Computed values

formula  symmetry  method  formation energy referenced to the F-43m phases of AlAs and AlSb [meV/atom]
ordered AlSb0.5As0.5  #115  PET-OMat-S+D3(BJ) (machine-learned potential)  29.21